DFT results

HSE06 hybrid DFT predicts that ordered HfSi0.5Ge0.5 (space group Pmn2_1) has an atomic volume of 18 Å³/atom.
sX-LDA predicts that ordered MgS0.5Te0.5 (space group P3m1) (-3% uniaxial strain along [0001]) has an atomic volume of 26 Å³/atom.